DFT results

rev-vdW-DF2 run on MoO2Cl2 on B-precovered Mo(110) (23.2 B/nm²), 1.12 nm² surface supercell finished: q_Bader(ads) = -0.73 e, adsorption-induced work function shift Δφ = 0.27 eV, highest harmonic vibrational frequency of the adsorbate = 995 1/cm
rev-vdW-DF2 run on Al(acac)(CH3)/Ru(0001), acac: acetylacetonate finished: q_Bader(ads) = -0.09 e, work function change upon adsorption at one adsorbate per 1.02 nm² = -0.82 eV, highest harmonic vibrational frequency of the adsorbate = 3035 1/cm
r²SCAN+rVV10 run on pyridine adsorbed on amorphous SiO2 with 4.1 F per nm², not dissociated, surface concentration 0.69E14 cm-2 (remark: one small patch, and a learned potential made the glass; the surface is metastable, as it has a lower form) finished: total Bader charge summed over the adsorbate atoms, net of nuclear charge = 0.08 e, adsorption-induced vacuum level shift = -1.17 eV